First-principles data

* Ti₂MnPt [P4/mmm]: r2SCAN meta-GGA phonon energy at which the cumulative resistivity at 77 K reaches 50% of its total 9.3 meV
* Ni₂CuAl [P4/mmm]: r2SCAN meta-GGA phonon energy at which the cumulative resistivity at 77 K reaches 50% of its total 16 meV
* BaSrGa2Si2 [P-3m1]: r2SCAN meta-GGA phonon energy at which the cumulative resistivity at 77 K reaches 50% of its total 4.6 meV
* cubic Laves phase SrPd₂: r2SCAN meta-GGA phonon energy at which the cumulative resistivity at 77 K reaches 50% of its total 10 meV
* TaW [P2₁/m]: r2SCAN meta-GGA phonon energy at which the cumulative resistivity at 77 K reaches 50% of its total 18 meV
* SrPd₄P₂ [P4₂/mnm]: r2SCAN meta-GGA phonon energy at which the cumulative resistivity at 77 K reaches 50% of its total 8.2 meV
* HfCuSi₂ [P4/nmm]: r2SCAN meta-GGA phonon energy at which the cumulative resistivity at 77 K reaches 50% of its total 15 meV
* Zr₆Bi₂P [P6̄2m]: r2SCAN meta-GGA phonon energy at which the cumulative resistivity at 77 K reaches 50% of its total 13 meV
* Ta (elemental tantalum) [P4̄2₁m]: r2SCAN meta-GGA phonon energy at which the cumulative resistivity at 77 K reaches 50% of its total 12 meV
* Co₃Al₃Si₄ [Im3̄m]: r2SCAN meta-GGA phonon energy at which the cumulative resistivity at 77 K reaches 50% of its total 15 meV
* A15 Mo₃Os [Pm3̄n]: r2SCAN meta-GGA phonon energy at which the cumulative resistivity at 77 K reaches 50% of its total 12 meV
* orthorhombic molybdenum hemicarbide: r2SCAN meta-GGA phonon energy at which the cumulative resistivity at 77 K reaches 50% of its total 18 meV
* MgPdPt₄Sb [P4/mmm]: PBEsol + spin-orbit coupling phonon energy at which the cumulative resistivity at 77 K reaches 50% of its total 10 meV
* AlB2-type NbB2 [P6/mmm]: r2SCAN meta-GGA phonon energy at which the cumulative resistivity at 77 K reaches 50% of its total 21 meV
* BaIr₂GaAs [I4mm]: PBEsol + spin-orbit coupling phonon energy at which the cumulative resistivity at 77 K reaches 50% of its total 9.2 meV
* YZnSn [P6₃/mmc]: PBEsol + spin-orbit coupling phonon energy at which the cumulative resistivity at 77 K reaches 50% of its total 13 meV
* CaAuAl [Pnma]: PBEsol + spin-orbit coupling phonon energy at which the cumulative resistivity at 77 K reaches 50% of its total 8.8 meV
* monoclinic Pt₃Si: r2SCAN meta-GGA phonon energy at which the cumulative resistivity at 77 K reaches 50% of its total 10 meV
* NbCuSi2 [P4/nmm]: r2SCAN meta-GGA phonon energy at which the cumulative resistivity at 77 K reaches 50% of its total 19 meV
* SrPt₃Al₂ [P6/mmm]: PBEsol + spin-orbit coupling phonon energy at which the cumulative resistivity at 77 K reaches 50% of its total 8.7 meV
* SrLaAg₂Ge₂ [P3̄m1]: r2SCAN meta-GGA phonon energy at which the cumulative resistivity at 77 K reaches 50% of its total 10 meV
* ScPd₆Sb [P4/mmm]: PBEsol + spin-orbit coupling phonon energy at which the cumulative resistivity at 77 K reaches 50% of its total 11 meV
* HoPdSn [Pnma]: r2SCAN meta-GGA phonon energy at which the cumulative resistivity at 77 K reaches 50% of its total 8.8 meV
* Sc₂MgIr₄In [P4/mmm]: r2SCAN meta-GGA phonon energy at which the cumulative resistivity at 77 K reaches 50% of its total 12 meV
* Pd3B [Pnma]: r2SCAN meta-GGA phonon energy at which the cumulative resistivity at 77 K reaches 50% of its total 13 meV
* CuIn₂ [Fm3̄m]: r2SCAN meta-GGA phonon energy at which the cumulative resistivity at 77 K reaches 50% of its total 12 meV
* ThPt [Cmcm]: PBEsol + spin-orbit coupling phonon energy at which the cumulative resistivity at 77 K reaches 50% of its total 8.4 meV
* Zr₆N₅ [C2/m]: r2SCAN meta-GGA phonon energy at which the cumulative resistivity at 77 K reaches 50% of its total 20 meV
* Sc₄S₃ [Cmmm]: r2SCAN meta-GGA phonon energy at which the cumulative resistivity at 77 K reaches 50% of its total 19 meV
* Mg₂RhAu [P4/mmm]: r2SCAN meta-GGA phonon energy at which the cumulative resistivity at 77 K reaches 50% of its total 8.8 meV
* Heusler MgNi₂Sb: PBEsol + spin-orbit coupling phonon energy at which the cumulative resistivity at 77 K reaches 50% of its total 8.2 meV
* Mg2PdIn [P4/mmm]: r2SCAN meta-GGA phonon energy at which the cumulative resistivity at 77 K reaches 50% of its total 9.7 meV